Simulation summary

Formula, System, Theory, Remark, Result
bare TiN(100), "reaction [C4H9O3P]H* + HfCl4 → [C4H9O3P]HfCl3* + HCl at a full inhibitor layer of butylphosphonic acid (bound by BuPO3H2 → PC4H10O3* + ½ H2; 5.6 per nm²), less one molecule per cell,, 1.78 nm² cell, gas at 10 Pa", transition-state theory on r²SCAN+rVV10, not checked against measurements; an unconfirmed saddle; with estimated vibrations, "Arrhenius activation energy E_a with the adsorbed state as initial state, T = 250 °C 1.64 eV; log10(A / s⁻¹) for the reaction from the adsorbed state at 250 °C 11.6; decadic logarithm of the rate coefficient in s⁻¹ for reaction out of the adsorbed state at 250 °C -4.2; log10 of the rate constant of the reverse reaction in s⁻¹ at 250 °C 8.1; log10 of the reaction probability per impingement at T = 250 °C -17.1"
amorphous SiO2 with 4.1×10¹⁴ OH/cm², "reaction [C4H6O2]H* + RuO4 → [C4H6O2]ORuO2(OH)* at a full inhibitor layer of butanoic acid (bound by nPrCOOH + OH* → C4H7O2* + H2O; 3.4 per nm²), in-plane cell area 1.45 nm², pressure of the gas 10 Pa", transition-state theory on rev-vdW-DF2//r²SCAN+rVV10, not checked against measurements; one patch of a glass that a learned potential made; the slab has a lower form; with estimated vibrations, "Arrhenius activation energy E_a with the adsorbed state as initial state, T = 250 °C 0.89 eV; decadic logarithm of the rate coefficient in s⁻¹ for reaction out of the adsorbed state at 250 °C 3.8; log10 of the rate constant of the reverse reaction in s⁻¹ at 250 °C -2.2; log10 of the reaction probability per impingement at T = 250 °C -8.8"